When tricarbonyl(2,3-dimethylbutadiene)ruthenium adsorbed on a full inhibitor layer of bis(dimethylamino)dimethylsilane (bound by SiMe2(NMe2)2 + H* → SiC4H12N* + C2H7N; 0.7 per nm²) on methylated amorphous SiO2 (a model of SiOCH), with 2.8 Si-CH3 and 1.4 OH per nm² (1.45 nm² cell) is calculated with transition-state theory on HSE06-D3(BJ)//r²SCAN+rVV10 (remark: not checked against measurements; one patch of a glass that a learned potential made; the slab may have a lower form; with estimated vibrations), the decadic logarithm of the molecular desorption rate constant in s⁻¹ at 150 °C is 11.8.
We ran HSE06 on r²SCAN geometries on an O atom (bonded to 1 In and 2 Zn; 3.12 Å from the defect) at interstitial H (charge +1; as a hydroxyl; nearest metals Zn at 2.5 Å, Zn at 2.5 Å, Zn at 2.5 Å, Zn at 2.6 Å and Zn at 2.7 Å) in non-crystalline In-Zn oxide of metal composition In:Zn = 1:5 (remark: such values missed their lab check; a learned potential made the glass) and found that its nuclear quadrupole coupling constant C_Q of ¹⁷O is 5.30 MHz.
When decomposition of adsorbed SiH3SiH2SiH2 to adsorbed SiH2SiH2 and adsorbed SiH3 on Ni/Si-terminated NiSi(111) is calculated with r²SCAN+rVV10//rev-vdW-DF2 (remark: the same calculation in rev-vdW-DF2 missed its lab check), the reaction barrier measured from the adsorbed reactant is 0.48 eV.
We ran r²SCAN on Al0.75Sc0.25N (wurtzite), Y content 8.33% of cation sites (σ = 0, Al32Sc12Y4N48 SQS (one configuration), lowest path found for P reversal of 48 f.u., no constraint on the path) (remark: not checked against measurements) and found that its switching barrier Eb is 61.9 meV per formula unit.